Calculated properties

| formula | space group | case | theory | result |
|---|---|---|---|---|
| InAuNi2 | P6mm, no. 183 | (10-10) slab, 14.6 Å thick layer | DFT (PBEsol) | density of states within about 0.2 eV of the Fermi level 0.731 states/eV per atom |
| GaZnPdCa | R3m, no. 160 | - | mBEEF | density of states within about 0.2 eV of the Fermi level 0.468 states/eV per atom; mean Fermi velocity 6.079 10⁵ m/s |
| CuPdHfSi2 | I-4m2, no. 119 | - | DFT (PBEsol) | density of states within about 0.2 eV of the Fermi level 0.266 states/eV per atom; shear modulus (Hill average) 69.65 GPa; Young's modulus (Hill average) 184.3 GPa; elastic constant C11 223.1 GPa; elastic constant C12 141.0 GPa; elastic constant C13 141.2 GPa |
| full-Heusler SnNi2Zr | - | (110) slab, 6.6 Å thick layer | DFT (PBEsol) | density of states within about 0.2 eV of the Fermi level 0.879 states/eV per atom |
| GaRhLa | P6_3/mmc, no. 194 | - | hybrid DFT (HSE06) | density of states within about 0.2 eV of the Fermi level 0.550 states/eV per atom |
| AlY | - | slab model of the (001) surface, ≈11-Å-thick layer | hybrid DFT (HSE06) | density of states within about 0.2 eV of the Fermi level 0.620 states/eV per atom |
| MoNbN | P4/nmm, no. 129 | (100) slab, 6.1 Å thick layer | HISS | density of states within about 0.2 eV of the Fermi level 0.444 states/eV per atom |
| hcp elemental barium | - | (0001) slab, 7.1 Å thick layer | DFT (r2SCAN) | density of states within about 0.2 eV of the Fermi level 2.066 states/eV per atom |
| IrCo4 | I4/m | (110) surface, 7.9 Å film | PBEsol+SOC | density of states within about 0.2 eV of the Fermi level 1.591 states/eV per atom; largest spin moment on one atom 1.919 μB; largest orbital moment on one atom, in size 0.124 μB |
| ruthenium diboride | Pmmn, no. 59 | (110) slab, 7.3 Å thick layer | DFT (LDA) | density of states within about 0.2 eV of the Fermi level 0.353 states/eV per atom |
| Cu8In | I4/mmm | (110) surface, 11.0 Å film | HISS | density of states within about 0.2 eV of the Fermi level 0.234 states/eV per atom |
| AuRuLa4 | C2/c, no. 15 | (010) slab, 12.7 Å thick layer | r2SCAN+SOC | density of states within about 0.2 eV of the Fermi level 1.045 states/eV per atom |